Simulation summary

When NaAuSe (P4/nmm, #129) is calculated with DFT (PBEsol) (remark: without LO-TO splitting), the top zone-centre optical mode is 199 cm⁻¹.
We ran rev-vdW-DF2 on β-tin monosulfide (Cmcm, #63) ([001] axis strained uniaxially by +1.2%) and found that its calculated band gap is 0.4 eV. As measured, unstrained SnS (Pnma) has a band gap of 1.09 eV.
We ran DFT (PBEsol) on RuCo3 (R-3m, #166) (-3% isotropic strain within the (0001) plane) and found that its lattice parameter a is 2.459 Å, its unit-cell edge length c is 24.63 Å, its calculated density is 10.73 g/cm3, its average nearest-neighbor distance is 2.441 Å, its shortest center-to-vertex distance in the Co coordination polyhedron is 2.435 Å and its maximum distance from Co to its first-shell neighbors is 2.557 Å.
When GeSiO4 (P6_3mc, #186) is calculated with DFT (PBEsol), the conduction-band effective mass is 0.49 m_e.
We ran r2SCAN meta-GGA on HfZrO4 (P21/c) and found that its calculated smallest direct gap is 4.231 eV.
We ran SevenNet-0 (machine-learned potential) on Pt3Ag5 (Pm, #6) (remark: without LO-TO splitting) and found that its top zone-centre optical mode is 169 cm⁻¹.
When InGaPAs (Cm, #8) is calculated with HSE06@PBE, the calculated band gap is 0.8 eV.
We ran DFT (PBE) on fcc copper ([110] axis strained uniaxially by +0.8%) and found that its electronic density of states near the Fermi level (within about 0.2 eV) is 0.297 states/eV per atom, its mean carrier speed at the Fermi energy is 10.91 10⁵ m/s, its energy relative to the unstrained structure is 0.320 meV/atom and its tension-positive uniaxial stress is 0.937 GPa.
When Ge3Si7 (Cm, #8) ([100] axis strained uniaxially by +2.4%) is calculated with DFT (PBE), the average volume per atom is 22 Å3/atom.
When CrPdOSe (Pm, #6) (+1.6% [001] uniaxial strain, lateral dimensions fixed) is calculated with DFT-LDA, the net magnetization is 0.0 Bohr magnetons per atom.
We ran DFT-LDA on Co4InTl (P-6m2, #187) (under an applied pressure of 4 GPa) and found that its average volume per atom is 13 Å3/atom.
When Ti8Si5Ge3 (P2/m) (+1.5% biaxial strain in the (001) plane) is calculated with PET-MAD-S 1.6 (machine-learned potential), the energy relative to the unstrained structure is 3.208 meV/atom and the average in-plane stress (tensile positive) is 2.131 GPa.
When Ruddlesden-Popper Sr3Mo2O7 is calculated with TPSS, the electronic density of states near the Fermi level (within about 0.4 eV) is 0.369 states/eV per atom.
We ran PW91 on NaBiTi2O6 (P4mm) (remark: doubtful: it relaxed to a cell whose proportions differ from the given one's by over 8%) and found that its softest optical mode frequency at q = 0 (negative if unstable) is 71.98 cm⁻¹.
When dolomite-type CaB2SnO6 is calculated with AM05, the calculated band gap is 3.6 eV.
When MgSn3O4 (Cm, #8) is calculated with SevenNet-l3i5 (machine-learned potential), the average volume per atom is 18 Å3/atom.